Calculated properties

formula	case	functional	remark	harmonic vibrational frequency [cm⁻¹]
m-hafnia	defect pair of a zirconium-on-hafnium substitution and a silicon-on-hafnium substitution (Zr_Hf–Si_Hf), charge 0, C1 symmetry, local vibrational mode: the 2nd highest of 2, mainly a stretch of O-Si	RPBE at r2SCAN's lattice	its lab check passed, but had no case like this; the structure may be metastable in r2SCAN; may lie within the host's longitudinal optical band	827